First-principles data

* Ga₂SiS in I4̄2d, #122, element: Si: r2SCAN, with a core hole average Si 2p3/2 binding energy (core-hole method) 97.77 eV, site-to-site spread in Si 2p3/2 binding energy (max − min) 0.00 eV